First-principles data

Calculations on tetragonal Cd2TeSe (P-4m2) with HSE06 hybrid DFT yield a theoretical bandgap of 1.36 eV. With r2SCAN meta-GGA, we obtain for cubic LiH (Fm-3m) a bulk modulus K of 36 GPa. When it is measured, the bulk modulus is 36 GPa (NaCl). With r2SCAN meta-GGA, we obtain for the (011) surface plane of orthorhombic SiSe (Pnma) a surface energy of 0.03 J m-2. With r2SCAN meta-GGA, we obtain for Cr2GaC MAX phase (P63/mmc) (no spin) a shear modulus of 136 GPa and a Young's modulus E of 333 GPa.